Computed values

At the ωB97X-D3(BJ) level, gaseous CrO2(NEtMe)2 (name: bis(ethylmethylamido)dioxochromium) shows a q_Hirshfeld(Cr) of 0.70 e, a Hirshfeld charge per O atom of -0.34 e and a Hirshfeld charge on each ethylmethylamido ligand of -0.02 e.